First-principles data

formula	space group	case	experiment	functional	remark	result
TlYS2	R-3m	same cell size and shape as TlBiS2	-	DFT-PBEsol	-	min. optical phonon freq. at Γ (imag. as negative) 46.90 cm-1
PbZn5S6	P3m1	-	-	PBEsol+U	-	conduction-band effective mass 0.84 m_e
Ba2HgZnO4	P2	biaxially strained by +3% in the (100) plane	-	DFT-PBE	-	average volume per atom 19.6 Å3/atom
zinc gallium oxide spinel	-	-	-	DFT-PBE	-	computed band gap 2.29 eV
HfNb3N4	P-6m2	-2.25% biaxial strain in (10-10), no Poisson relaxation	-	DFT-PBEsol	doubtful	strain energy Es 29.17 meV/atom
PdNi	P-3m1	-	-	DFT (r2SCAN)	-	net magnetization 0.54 μB per atom
CaWO4	I41/a	-	formation enthalpy = -1624 kJ/mol, or -2.8053 eV/atom (298 K)	DFT-PBE	doubtful: it includes the strain energy of another functional's geometry	formation energy -2.63 eV per atom
Mg3ZnSe4	C2/m	-	-	MACE-MPA-0 (machine-learned potential)	-	average volume per atom 20.5 Å3/atom
Nowotny–Juza lithium zinc nitride	-	biaxially strained by +1.6% in the (110) plane	-	PW91	without LO-TO splitting	top zone-centre optical mode 461 cm-1
W2Se3Te	P3m1	pressurized to 4 GPa	-	LAK	-	computed min. direct gap 1.339 eV
CsNbWO6	Imma	-	-	DFT-PBEsol	-	average volume per atom 15.6 Å3/atom
sodium bismuth disulfide (NaBiS2)	R-3m	-	-	DFT-PBE	-	average volume per atom 24.6 Å3/atom
B1 strontium monoselenide	-	+1.2% [001] uniaxial strain	unstrained SrSe (NaCl structure, Fm-3m): smallest direct gap = 4.47 eV (2 K, at X)	GW (G₀W₀@PBE)	-	computed min. direct gap 4.110 eV
zinc-blende CdSe	F-43m	-	density = 5.74 g/cm³ (zincblende, 300 K), a = 6.08 Å (zincblende, 300 K)	DFT-PBEsol	-	crystallographic density Dx 5.626 g/cm^3; avg. NN distance rNN 2.637 Å; a 6.091 Å; ⟨dNN⟩ (Cd site, 4-fold coordination) 2.637 Å
Pd4InBi	P-6m2	pressurized to 8 GPa	-	DFT-PBE	-	average volume per atom 17.1 Å3/atom
ZrNbCrN3	Imm2	-	-	SevenNet-0 (machine-learned potential)	-	isotropic shear modulus μ (Hill approximation) 64.21 GPa; E_VRH 179.0 GPa; Poisson's ratio from the Hill-averaged bulk and shear moduli 0.394; longitudinal wave velocity of the polycrystalline aggregate 7.211 km s⁻¹; transverse elastic wave velocity in the polycrystal 3.016 km s⁻¹; Debye characteristic temperature from elastic data 458.0 K